{"compound": "In2 Te3", "space_group": "#109", "method": "DFT (r2SCAN)", "calculated band gap [eV]": 1.6, "expt.": "In2 Te3 (F-43m): band gap = 1.2 eV"}
{"compound": "Ag2 F4 Zn1", "space_group": "#82", "method": "hybrid DFT (HSE06)", "remark": "without LO-TO splitting", "top optical phonon [cm-1]": 477}
{"compound": "Pt3Ag2Cu", "space_group": "P-3m1", "system": "-1% uniaxial strain along [11-20]", "method": "hybrid DFT (HSE06)", "density of states within about 0.2 eV of the Fermi level [states/eV per atom]": 0.310, "energy relative to the unstrained cell [meV/atom]": 1.211, "uniaxial stress, positive in tension [GPa]": -2.583}
{"compound": "Ag1 I6 Li1 Pb2", "space_group": "#146", "system": "pressurized to 2 GPa", "method": "DFT (PBEsol)", "volume [Å³/atom]": 33}
{"compound": "ZnTe", "space_group": "F-43m", "system": "-1.5% biaxial strain in the (001) plane, other dimensions held", "method": "r²SCAN+D3(BJ)+SOC", "energy relative to the unstrained cell [meV/atom]": 4.693, "mean in-plane stress, positive in tension [GPa]": -1.846}
{"compound": "Cu1 Na2 P1 S4", "space_group": "#82", "method": "DFT (PBEsol)", "shear modulus (Hill average) [GPa]": 9.79, "Young's modulus (Hill average) [GPa]": 26.92, "elastic constant C11 [GPa]": 69.84, "elastic constant C12 [GPa]": 30.90, "elastic constant C13 [GPa]": 35.11, "elastic constant C33 [GPa]": 31.58}
{"compound": "Ag1 Au1 Cl4 Zn1", "space_group": "#82", "method": "DFT (PBEsol)", "hole mass (harmonic mean over directions) [m_e]": 1.153, "highest zone-centre vibration of the computed cell [cm⁻¹]": 284.6}
{"compound": "Mo1 P2", "space_group": "#12", "system": "(001) plane strained biaxially by +3%, remaining dimensions unchanged", "method": "DFT (r2SCAN)", "lowest optical phonon at the zone centre (negative if imaginary) [cm⁻¹]": 172.6}